First-principles data

Q: What does r²SCAN on HSE06 geometries give for the C–C complex (C_O–C_O) in monoclinic zirconia (charge -1, spin 1/2, on the O site with 4 Zr at a mean 2.21 Å and the O site with 3 Zr at a mean 2.09 Å, about C1 symmetry, nucleus: Zr with 6 O at 2.03 to 2.51 Å and 1 C at 2.26 Å, 2.26 Å from the atom with the most spin) (remark: hardly checked against measurements for such a metal; this charge is never the stable one; much of the isotropic part may be the PAW potential's error; the isotropic part is numerically unsure by about 3 MHz; the orbital term is left out, and may be large; the isotropic part lacks core polarization; in a test radical the isotropic part was over 25% off the all-electron value)?
A: The isotropic hyperfine parameter a for zirconium-91 is 25.8 MHz.

Task: estimate the r²SCAN on HSE06 geometries result for the Al–H complex (Al_Zr–Hᵢ) in HfZrO₄ (HZO) [Pc, #7] (polar orthorhombic phase, Hf and Zr in alternate (001) planes, charge +1, spin 1/2, about C1 symmetry, nucleus: Zr with 7 O at 2.04 to 2.25 Å, 2.04 Å from the atom with the most spin) (remark: a lower, rearranged state exists; the isotropic part is numerically unsure by about 3 MHz; the isotropic part lacks core polarization; in a test radical the isotropic part was over 25% off the all-electron value).
Answer: isotropic hyperfine parameter a for zirconium-91 13.1 MHz